Computed values

compound  space group  theory  B<sub>0</sub> [GPa]
Hf<sub>2</sub>NTi<sub>2</sub>  #65  SG4  151